First-principles data

Crystal, Case, Theory, Remark, Shortest distance from the molecule's O to the surface's Ti [Å], Shortest distance from the molecule's C to the surface's Ti [Å], Height of the precursor's Ru above the undisturbed layer's top heavy atom [Å], Net Bader charge of the adsorbed molecule [e]
pristine TiN(100), "tricarbonyl(trimethylenemethane)ruthenium adsorbed on a full inhibitor layer of 2,2,6,6-tetramethyl-3,5-heptanedione (enol) (bound by Hthd → C11H19O2* + ½ H2; 1.7 per nm²), less one molecule per cell,, 1.78 nm² cell", r2SCAN+rVV10, its electronic state is in doubt, 2.15, 2.13, -2.2, -1.20